DFT results

With r²SCAN+rVV10 with HSE06 band edges, we obtain for LaOBr on GeI2 a conduction-band edge of LaOBr above that of GeI2 of 1.21 eV.